Calculated properties

| Compound | Space group | Theory | Result |
|---|---|---|---|
| Pt4GaGe | P4/mmm | r²SCAN | unscreened plasma frequency 6.00 eV; root-mean-square Fermi velocity 12.6 ×10⁵ m/s; ρλ 17.8 ×10⁻¹⁶ Ω m²; smallest principal plasma frequency 5.99 eV; Drude plasma energy (maximum over directions) 6.00 eV; resistivity scaling figure of merit ρλ for the best axis 17.8 ×10⁻¹⁶ Ω m² |
| LaYScZn | P4mm | r²SCAN | unscreened plasma frequency 3.68 eV; root-mean-square Fermi velocity 4.53 ×10⁵ m/s; ρλ 17.2 ×10⁻¹⁶ Ω m²; smallest principal plasma frequency 0.73 eV; Drude plasma energy (maximum over directions) 4.48 eV; resistivity scaling figure of merit ρλ for the best axis 11.7 ×10⁻¹⁶ Ω m² |
| Sr8CuAg2 | Cm | r²SCAN | unscreened plasma frequency 1.91 eV; root-mean-square Fermi velocity 2.85 ×10⁵ m/s; ρλ 43.0 ×10⁻¹⁶ Ω m²; smallest principal plasma frequency 1.59 eV; Drude plasma energy (maximum over directions) 2.13 eV; resistivity scaling figure of merit ρλ for the best axis 36.0 ×10⁻¹⁶ Ω m² |
| MgPt4Cu3 | Pmma | r²SCAN | unscreened plasma frequency 4.82 eV; root-mean-square Fermi velocity 5.53 ×10⁵ m/s; ρλ 12.9 ×10⁻¹⁶ Ω m²; smallest principal plasma frequency 4.54 eV; Drude plasma energy (maximum over directions) 5.06 eV; resistivity scaling figure of merit ρλ for the best axis 10.5 ×10⁻¹⁶ Ω m² |
| La6NiGe2 | P-62m | r²SCAN | unscreened plasma frequency 2.25 eV; root-mean-square Fermi velocity 2.28 ×10⁵ m/s; ρλ 24.5 ×10⁻¹⁶ Ω m²; smallest principal plasma frequency 2.23 eV; Drude plasma energy (maximum over directions) 2.30 eV; resistivity scaling figure of merit ρλ for the best axis 24.0 ×10⁻¹⁶ Ω m² |
| Mn4Co3 | R-3 | r²SCAN | unscreened plasma frequency 2.79 eV; root-mean-square Fermi velocity 2.44 ×10⁵ m/s; ρλ 17.9 ×10⁻¹⁶ Ω m²; smallest principal plasma frequency 2.62 eV; Drude plasma energy (maximum over directions) 3.08 eV; resistivity scaling figure of merit ρλ for the best axis 15.6 ×10⁻¹⁶ Ω m² |
| Sr2IrIn2 | C2/m | r²SCAN | unscreened plasma frequency 3.03 eV; root-mean-square Fermi velocity 4.25 ×10⁵ m/s; ρλ 25.0 ×10⁻¹⁶ Ω m²; smallest principal plasma frequency 1.90 eV; Drude plasma energy (maximum over directions) 4.03 eV; resistivity scaling figure of merit ρλ for the best axis 14.5 ×10⁻¹⁶ Ω m² |
| Fe3RhO | Pm-3m | r²SCAN | unscreened plasma frequency 3.46 eV; root-mean-square Fermi velocity 2.50 ×10⁵ m/s; ρλ 11.8 ×10⁻¹⁶ Ω m²; spin polarization of the current -23 % |